Crystal & Case & Theory & Remark & Result \\
\hline
O vacancy in the vicinity of the a-InGaZn$_4$O$_7$/a-HfO$_2$ interface & 6.6 Å into the amorphous InGaZn4O7 from interface 2, total charge 0, reaction: the O vacancy + H2 → 2 H on its cations & HISS & one path at one site in one model; not checked against measurements & energy of the initial state relative to the neutral site alone and H2 in the gas 0.93 eV; energy of the transition state relative to the neutral site alone and H2 in the gas 1.81 eV; energy of the final state relative to the neutral site alone and H2 in the gas 0.15 eV \\
an O vacancy near the interface of amorphous SiO2 on amorphous InGaZnO4 & 0.8 Å into the amorphous InGaZnO4 from interface 1, total charge 0, reaction: among the atoms of the O vacancy + H2, a step that breaks Ga-H, In-O, In-O, In-Si and O-H and forms Ga-H, In-O, In-O and Si-H & HSE06 & one path at one site in one model; not checked against measurements & energy of the initial state relative to the neutral site alone and H2 in the gas -0.40 eV; energy of the final state relative to the neutral site alone and H2 in the gas -0.60 eV \\
an O vacancy near the interface of amorphous Al2O3 on amorphous InGa3Zn2O8 & 6.7 Å into the amorphous InGa3Zn2O8 from interface 2, total charge 0, reaction: the O vacancy + H2 → 2 H on its cations & HISS & one path at one site in one model; not checked against measurements & energy of the initial state relative to the neutral site alone and H2 in the gas 0.58 eV; energy of the transition state relative to the neutral site alone and H2 in the gas 1.88 eV; energy of the final state relative to the neutral site alone and H2 in the gas 0.93 eV \\